{"formula": "the reaction Ru(PhEt)(chd)* → Ru(cyclo[CH2CHCHCHCHCH])(PhEt)* + H* on Ru(0001) precovered with 0.6 PhEt per nm²", "case": "1.59 nm² cell, PhEt: ethylbenzene, chd: 1,3-cyclohexadiene", "xc": "harmonic transition-state theory on r2SCAN+rVV10//rev-vdW-DF2", "remark": "the same calculation in rev-vdW-DF2 missed its lab check on clean surfaces' barriers; may be too fast, as any rise to the separated fragments isn't counted", "log10 of the forward rate constant in s⁻¹ (200 °C)": 1.6, "log10 of the forward rate constant in s⁻¹ (300 °C)": 3.6, "log10 of the forward rate constant in s⁻¹ (400 °C)": 5.0}
{"formula": "AlN(0001) fully covered by NH2 and NH3 in a 3:1 ratio, one per top Al site", "case": "bis(ethylcyclopentadienyl)ruthenium adsorbed, simulation cell cross-section 1.00 nm²", "xc": "transition-state theory on HSE06-D3(BJ)//r2SCAN+rVV10", "remark": "not checked against measurements; crowded by its periodic images; the polar slab has an unscreened field", "Arrhenius activation energy of molecular desorption (250 °C) [eV]": 0.75, "log10 of the rate constant of molecular desorption in s⁻¹ (150 °C)": 8.4, "log10 of the rate constant of molecular desorption in s⁻¹ (250 °C)": 10.1, "log10 of the rate constant of molecular desorption in s⁻¹ (350 °C)": 11.3, "log10 of the rate constant of molecular desorption in s⁻¹ (450 °C)": 12.1}